Simulation summary

## rubidium terbium sulfide RbTbS2 in R-3m, #166, (10-11) surface, outermost layer half a layer of Rb, subsurface S, from the bulk band edges
HSE06 results
remark: 4f levels left out
VBM depth below vacuum: 4.88 eV

## rubidium cadmium bromide RbCdBr3 in Pnma, #62, (100) surface, outermost layer Br, subsurface Rb, from the bulk band edges
r2SCAN+rVV10 results
VBM depth below vacuum: 6.92 eV